Calculated properties

| Crystal | Space group | System | Theory | Remark | Result |
|---|---|---|---|---|---|
| CdBe2STe2 | C222, No. 21 | - | HSE | - | min. optical phonon freq. at Γ (imag. as negative) 35.59 1/cm |
| Sn3Si7 | I-4m2, No. 119 | - | GFN1-xTB (tight binding) | without LO-TO splitting | ω_max(Γ) 435 1/cm |
| InCu3S2 | C2/m, No. 12 | - | r²SCAN0 | - | calculated bandgap 1.97 eV |
| Hf3TiIr4 | Imm2, No. 44 | (100) biaxial strain, ε = -1.5% | r²SCAN | - | maximum first-shell Hf–neighbour separation r_max 3.471 Å; strain along the (100) plane normal 1.069 % |
| Rb2YScSe4 | P2/m | +2.4% uniaxial strain along [001] | evGW@r²SCAN | - | calculated bandgap 3.77 eV |
| TiRh2Al | P4/mmm, No. 123 | - | HSE | - | formation energy per atom -1.16 eV atom⁻¹ |
| Ni3Sn | P63/mmc | +1.6% biaxial strain in the (0001) plane | HSE | - | DOS within ~0.2 eV of EF 0.342 states/eV per atom; E_strain 6.584 meV atom⁻¹; avg. in-plane stress (+ = tension) 5.040 GPa |
| PbGe2Si5 | Pmm2, No. 25 | - | MACE-MPA-0 (machine-learned potential) | - | isotropic shear modulus μ (Hill approximation) 30.00 GPa; E_VRH 78.32 GPa; VRH Poisson's ratio 0.305; polycrystalline longitudinal elastic wave velocity vl 4.939 km s⁻¹; transverse acoustic velocity vT in polycrystalline form 2.615 km s⁻¹; Debye characteristic temperature from elastic data 304.6 K |
| Ta5V | P4/mmm | - | HSE | - | formation energy per atom 0.01 eV atom⁻¹ |
| RaMg2SeS2 | Immm, No. 71 | - | GGA-PBEsol | without LO-TO splitting | ω_max(Γ) 302 1/cm |
| CaAl2Se4 | Cccm, No. 66 | - | HSE | - | min. optical phonon freq. at Γ (imag. as negative) 41.99 1/cm |
| ScHfMo4 | F-43m | at 10 GPa | HSE | - | V/N 17.0 Å³/atom |